Computed values

| Crystal | Space group | Theory | ΔHf [eV/atom] |
|---|---|---|---|
| cerium cadmium fluoride (CeCdF₆) | R3̄ | r2SCAN | -3.37 |
| TlAl3(BO3)4 | C2/c | r2SCAN+rVV10 | -2.72 |